A vacancy of As in zinc-blende GaAs in F-43m (charge +2, spin 1/2, about C3v symmetry, nucleus: Ga with 3 As at 2.40 Å, 4.5 Å from the atom with the most spin) was studied in HSE (remark: this charge is never the stable one), where its N↑ − N↓ in the atom's Voronoi cell equals 0.106 electrons, its s contribution to the site's PAW-sphere spin magnetisation equals 0.002 electrons, its PAW-sphere p spin population of the atom equals 0.037 electrons and its d-orbital spin population in the atom's PAW sphere equals 0.001 electrons.

Interstitial Cl in Mo3Al in Pm-3n (under 1 bar each of HCl and H2, if no compound forms) was studied in r2SCAN+rVV10 on rescaled r2SCAN geometries (remark: not checked against measurements), where its common logarithm of the equilibrium Cl-to-host atom ratio in solid solution at 100 °C equals -103.6, its common logarithm of the equilibrium Cl-to-host atom ratio in solid solution at 400 °C equals -59.8 and its common logarithm of the equilibrium Cl-to-host atom ratio in solid solution at 800 °C equals -39.4.

Within ωB97M(2)//PBE0-D3(BJ), the gas-phase reaction NbF5(NHMe2) → NbF5 + HNMe2 (remark: not checked against measurements) is found to have a BDE_298 of 138.9 kJ mol⁻¹.

Within r2SCAN+rVV10, a (111) superlattice of rock-salt MgO and CaO (1 and 1 cation planes in turn, stress-free) (remark: not checked against measurements) is found to have an energy relative to 0.5 rock-salt MgO + 0.5 rock-salt CaO of 188.6 meV per formula unit.

Lu$_{5}$Pt$_{3}$ in P6$_{3}$/mcm (r²SCAN geometry) was studied in PBEsol + Boltzmann transport with a constant mean free path (remark: the same calculation in r2SCAN missed its lab check; a component's sign depends on the scattering that is assumed), where its initial slope dρ_H/dB of the ordinary Hall resistivity for B ∥ a at 295 K (negative if electron-like) equals 1.30 ×10⁻¹⁰ m³/C, its normal Hall coefficient at 295 K in a weak magnetic field parallel to c (negative for n-type conduction) equals -0.358 ×10⁻¹⁰ m³/C and its direction-averaged ordinary low-field Hall coefficient R$_{H}$ at 295 K (negative for electrons) equals 0.747 ×10⁻¹⁰ m³/C.

Within HSE06-D3(BJ)//r2SCAN+rVV10, the reaction AlCl2* + F* + HCl(g) → AlCl3* + HF(g) at a top Al atom (originally bonded to 5 F) on α-AlF$_{3}$(01-12), 5c site (1.92 nm² supercell) (remark: not checked against measurements; a state may be metastable) is found to have a reaction energy of ligand uptake of 1.48 eV.

the gas-phase reaction CH3CH2SH + Si(OH)(OSiH3)3 → H2O + Si(OSiH3)3(SCH2CH3) (second reactant: a molecular model of a lone silanol; surface modeled: silica) was studied in ωB97X-D3(BJ), where its first reactant's reacting H–S bond length equals 1.34 Å, its H–S Mayer bond order in the first reactant (reacting bond) equals 0.97, its R_Si–O (reacting bond in reactant 2) equals 1.63 Å, its Mayer bond order of the reacting Si-O bond in the second reactant equals 1.34 and its Hirshfeld charge of the reacting Si atom in the second reactant equals 0.61 e.

The reaction Si-O + NH3 → Si-NH2 + H-O of one molecule with one Si-O bond in fluorosilicate glass (SiOF) with 7 atomic percent fluorine (model composition Si$_{36}$F$_{8}$O$_{68}$) (for one 1.61 Å bond between the attacked Si (bound to 1 F, 3 O) and the leaving O (bound to 2 Si, bond angle 135°), selected for a low-energy transition state) was studied in r2SCAN+rVV10 (remark: not checked against measurements; the glass is a bond-switching model; other bonds change too), where its energy of the molecular precursor state relative to the gas-phase molecule plus the empty glass equals -0.47 eV.

The reaction Ru(chd)(CO)3 → Ru(chd)(CO)2* + CO (Ru(chd)(CO)3 = tricarbonyl(1,3-cyclohexadiene)ruthenium) at a full inhibitor layer of (dimethylamino)trimethylsilane (bound by SiMe3(NMe2) + H* → SiC3H9* + C2H7N; 2.8 per nm²) on amorphous SiO$_{2}$ surface bearing 4.1 OH groups per nm² (surface cell area 1.45 nm²) was studied in optB88-vdW//r2SCAN+rVV10 (remark: not checked against measurements; a product has no bond to the surface, and might desorb; one patch of a glass that a learned potential made; the slab has a lower form), where its overall reaction energy, separated reactants to separated products equals 1.23 eV.

Within r2SCAN+rVV10, the reaction Mo(CO)6 → Mo(CO)5* + CO at a full inhibitor layer of butanoic acid (bound by nPrCOOH + NH2* → C4H7O2* + NH3; 4.3 per nm²), less one molecule per cell, on amorphous Si3N4 with 4.3 NH2 and 4.3 NH per nm² (1.16 nm² cell) (remark: an unconfirmed saddle; one patch of a glass that a learned potential made; the slab has a lower form) is found to have a d(Mo–N) of the reacting pair at the TS of 2.95 Å and a d(Mo–C) of the reacting pair at the TS of 2.94 Å.

a lone ruthenium atom on cobalt (0001) carrying 25% of a monolayer of nitrogen was studied in RPBE (remark: the added element's arrangement is assumed), where its nearest N neighbor distance in the transition-state geometry of the most favorable hop equals 1.81 Å, its saddle-point height over the outermost atom of the clean surface, lowest-energy hopping path equals 0.89 Å, its Bader charge at the saddle point for the most favorable hop equals 0.30 e and its absolute Hirshfeld spin moment of the adatom at the saddle point of the easiest hop equals 0.85 Bohr magnetons.

The reaction RuO4 → RuO2* + O* + O* (in which further bonds part too) on clean (100) surface of TiN (surface cell area 1.16 nm², p = 10 Pa) was studied in transition-state theory on optB88-vdW//r2SCAN+rVV10 (remark: r2SCAN+rVV10 missed its lab check on sticking probabilities; a higher saddle may lie on the way; other bonds change too; the adsorbed molecule has a nearly broken bond), where its Arrhenius activation energy at 250 °C, relative to the adsorbed state equals 1.64 eV, its decadic logarithm of the rate coefficient in s⁻¹ for reaction out of the adsorbed state at 250 °C equals -3.0 and its log10 of the site-normalised forward rate (s⁻¹) at 250 °C, reverse step neglected equals -3.0.

Within GGA-PBEsol, the band of the bend of SiH bonded to three C (10 modes per cell) at the reacting site before the step Si-H* + MoO2Cl2 → Si-MoO2Cl* + HCl on 4H-SiC(0001), with one H on each top Si atom (1.0 nm² cell) is found to have an intensity-weighted average harmonic wavenumber of 733 1/cm.

Within r2SCAN + harmonic transition-state theory, S diffusing interstitially in Al$_{3}$Sc (scandium trialuminide) in Pm-3m (at 1 bar S$_{2}$, assuming a dilute solution and no compound formation) (remark: not checked against measurements) is found to have a log10 permeability in atoms/(m·s) at 100 °C of -14.7, a log10 permeability in atoms/(m·s) at 400 °C of -0.3 and a log10 permeability in atoms/(m·s) at 800 °C of 6.4.

Within LAK ΔSCF on r2SCAN geometries, a Zn atom (with a share of the trapped electrons; neighbours O at 1.91 and 1.97 Å; nearest metal In at 2.63 Å; 1.79 Å from the defect) at an O vacancy (charge 0; the missing O was bonded to 1 In and 3 Zn; nearest metals Zn at 1.8 Å, In at 1.9 Å, Zn at 2.3 Å and Zn at 2.7 Å) in amorphous InGaZnO4 of low density (5.24 g/cm³) (remark: not checked against measurements; a learned potential made the glass) is found to have a XPS chemical shift ΔE$_{b}$ of the Zn 2p level relative to its mean in the defect-free film of 0.33 eV.

Within LDA, Ce:Hf$_{0.5}$Zr$_{0.5}$O$_{2}$ in the antipolar Pbca phase, 6.25 cation% Ce (relaxed lattice parameters and positions (zero stress), one Hf$_{15}$Zr$_{15}$Ce$_{2}$O$_{64}$ SQS, no configurational averaging) (remark: not checked against measurements) is found to have a calculated electronic band gap (counting any defect levels) of 2.31 eV.

Within rev-vdW-DF2, the reaction of MoO$_{2}$Cl$_{2}$(g) with 3 SiH$_{4}$(g) to give MoSi$_{2}$(s), SiCl$_{2}$(g), 4 H$_{2}$(g) and 2 H$_{2}$O(g) (remark: this method missed its lab check, putting depositions too far uphill) is found to have a ΔE$_{el}$ for the reaction of -1.50 eV, a reaction free energy at 200 °C with each gas at 1 bar of -2.95 eV, a reaction free energy at 300 °C with each gas at 1 bar of -3.29 eV and a reaction free energy at 400 °C with each gas at 1 bar of -3.63 eV.

e + Ni(CO)$_{3}$(N$_{2}$) → N$_{2}$ + Ni(CO)$_{3}$+ + 2e (dissociative ionization, gas phase) was studied in PBE0-D3(BJ)//ωB97X-D3(BJ) (remark: not checked against measurements; the double hybrid and the other functionals disagree), where its E$_{th}$ (thermochemical, 0 K) equals 8.13 eV.

a lone Al adatom on a coherently strained 2 ML Al overlayer on Ru(0001) was studied in transition-state theory on PBEsol with r2SCAN+rVV10's prefactor (remark: not checked against measurements; the adatom is metastable, as it's lower once it enters or rearranges the surface; the added element's arrangement is assumed; only a scale, as the barrier is under 3 kT), where its Γ$_{hop}$ per path in the easiest direction at 25 °C equals 1.9e+11 s⁻¹, its Γ$_{hop}$ per path in the easiest direction at 100 °C equals 3.4e+11 s⁻¹, its Γ$_{hop}$ per path in the easiest direction at 250 °C equals 6.7e+11 s⁻¹ and its Γ$_{hop}$ per path in the easiest direction at 400 °C equals 9.8e+11 s⁻¹.

Within r²SCAN, the Mn-H pair (Mn on Cu's site and interstitial H) in Cu in Fm-3m (108-site supercell, 1.93 Å apart, sharing 4 host neighbours, H beside 5 Cu) is found to have a relaxation volume difference ΔΩ$_{rel}$ (pair minus sum of isolated defects) of -0.1 Å3, a maximum host-atom displacement of 0.07 Å, a q$_{Bader}$(Mn) of 0.74 e, a closest Mn-Cu contact of 2.53 Å, a Mn off-site displacement of 0.06 Å and a q$_{Bader}$(H) of -0.32 e.

Within ωB97M-V//ωB97X-D3(BJ), the gas-phase dissociative ionization e⁻ + Rh(EtCp)(C2H4) → Rh(EtCp) + C2H4⁺ + 2 e⁻ (remark: not checked against measurements) is found to have an E$_{th}$ (thermochemical, 0 K) of 12.00 eV.

cubic Laves phase CuBe$_{2}$ was studied in r2SCAN + SOC (remark: not checked against measurements), where its product of bulk resistivity and electron mean free path, ρ₀λ, for constant mean free path equals 13.3 ×10⁻¹⁶ Ω m².

O-substituted PtSi(011) (Si-terminated, one Si → O, site depth 3.1 Å) (off-site relaxation of O, indices for a cell with b < a < c) was studied in rev-vdW-DF2 (remark: a whole plane shifted sideways, so it may depend on the slab's size), where its O height above the topmost atoms of the clean surface equals -2.27 Å, its shift of O from its lattice site equals 1.73 Å, its nearest O–Si separation equals 1.66 Å, its Bader net atomic charge Q(O) equals -1.58 e and its maximum displacement of the host atoms equals 1.32 Å.

A Ga atom (with a share of the trapped electrons; neighbours O at 1.88, 1.91, 1.98 and 2.15 Å; nearest metal In at 2.79 Å; 3.64 Å from the defect) at interstitial H (charge -1; as a hydroxyl; nearest metals Zn at 2.5 Å, Zn at 2.5 Å, Zn at 2.5 Å, Ga at 3.2 Å and Ga at 3.2 Å) in a-In–Ga–Zn–O with cation ratio In:Ga:Zn = 1:2:1 was studied in r²SCAN (remark: not checked against measurements; a learned potential made the glass; metals trap two of the electrons, and in HSE06 such forms are almost never as stable as charge +1; includes a lasting rearrangement of the glass; without the cell's charged background, about 0.2 eV higher per unit of positive charge; with the core hole its sign may differ), where its initial-state Ga 1s core-level binding energy shift relative to the Ga average in the defect-free film equals 0.21 eV and its ΔE$_{B}$(Ga 1s, initial state) with respect to the same site in the defect-free cell equals 0.50 eV.

NaCl-type GaN with zinc substituting for 2.08% of the cations and oxygen for 2.08% of the anions (relaxed lattice parameters and positions (zero stress), one Ga$_{47}$ZnN$_{47}$O SQS, no configurational averaging) was studied in r²SCAN (remark: the same calculation in r2SCAN+rVV10 missed its lab check), where its energy above the wurtzite phase equals 925.2 meV per formula unit.

Within r²SCAN, an O atom (bonded to 2 In and 2 Zn; 2.52 Å from the defect) at an O vacancy (charge +2; the missing O was bonded to 3 In and 1 Zn; nearest metals In at 2.4 Å, In at 2.5 Å, In at 2.6 Å, Zn at 2.8 Å and In at 3.5 Å) in a-In–Ga–Zn–O with cation ratio In:Ga:Zn = 3:1:2 (remark: not checked against measurements; a learned potential made the glass; without the cell's charged background, about 0.2 eV higher per unit of positive charge; with the core hole its sign may differ) is found to have an initial-state O 1s core-level binding energy shift relative to the O average in the defect-free film of 0.44 eV and a ΔE$_{B}$(O 1s, initial state) with respect to the same site in the defect-free cell of 0.40 eV.

nitrogen substituting for oxygen in amorphous indium gallium oxide with In:Ga = 1:2 (on a fourfold-coordinated O site with Ga neighbors at 1.88, 1.94, 2.03 and 2.07 Å in the defect-free host) was studied in r²SCAN (remark: a learned potential made the glass; not checked against measurements, and a related check on crystals missed; the RPA puts such levels lower in energy; one site in one model), where its (+/-) transition level below the conduction band equals 0.87 eV.

Within HSE, a Ga vacancy in monoclinic gallium(III) oxide (at the Ga site with 4 O neighbors (average distance 1.84 Å), spin moment 1 μB in the 0 charge state and 2 μB in the -1 charge state, with the 0 charge state in a metastable structure) (remark: one charge is never the lowest (negative U); may be a broken-symmetry spin state; such energies were too low in their lab check) is found to have a vertical emission energy for radiative electron capture at charge state 0 of 1.55 eV and a vertical defect-to-conduction-band transition energy, initial charge -1 of 4.07 eV.

A Si atom (in C6H18N3Si; bonded to 3 N, and to Co of the surface) of reacted SiH(NMe2)3 (split into C6H18N3Si (on Co and Si) and H (on Co)) on clean Si-Co-Si trilayer-terminated CoSi$_{2}$(111) (surface concentration Γ = 0.91 nm⁻²) was studied in r2SCAN+rVV10 (remark: other products may be lower), where its shortest Si–N bond length equals 1.73 Å, its longest Si–N bond length equals 1.92 Å, its r(Si_ads–Co_surf) equals 2.20 Å and its perpendicular height above the outermost heavy atom of the adsorbate-free substrate equals 1.8 Å.

the gas-phase dissociative electron attachment e⁻ + Sn(vinyl)3 → Sn(vinyl)2 + C2H3⁻ was studied in PBE0-D3(BJ)//ωB97X-D3(BJ) (remark: not checked against measurements), where its E$_{th}$ (thermochemical, 0 K) equals 1.33 eV.

Within RPBE, the jump of one host Al atom into a neighboring Al vacancy in Al$_{3}$Ti (titanium trialuminide) in I4/mmm (Al(2b) → Al(4d) jump, d = 2.87 Å, fractional displacement (0, -0.5, -0.25), D0_22 structure) (remark: not checked against measurements) is found to have a saddle-point energy relative to the initial state of 0.86 eV and a saddle-point energy relative to the final state of the forward jump of 1.15 eV.

Re at the Σ3 (112)[1-10] symmetric tilt grain boundary in bcc Mo (one solute atom per 0.73 nm²) was studied in r²SCAN (remark: only its sign was checked against measurements), where its Rice-Wang ΔW$_{sep}$ per solute, most favorable free-surface site on either side of the fracture (< 0 embrittling) equals 0.08 eV and its Δ(2γ_int), solute at its most stable site on either fracture surface equals 0.02 J m-2.